Computed values

- gaseous NiF(iPr-amd), name: (N,N'-diisopropylacetamidinato)fluoronickel: G0W0@ωB97X-D3(BJ)//ωB97X-D3(BJ) (remark: not checked against measurements) ionisation energy of occupied level 43, counted from the highest, degenerate levels grouped 22.5 eV, ionisation energy of occupied level 44, counted from the highest, degenerate levels grouped 23.7 eV, ionisation energy of occupied level 45, counted from the highest, degenerate levels grouped 23.9 eV, ionisation energy of occupied level 46, counted from the highest, degenerate levels grouped 25.2 eV, ionisation energy of occupied level 47, counted from the highest, degenerate levels grouped 27.1 eV, ionisation energy of occupied level 48, counted from the highest, degenerate levels grouped 29.4 eV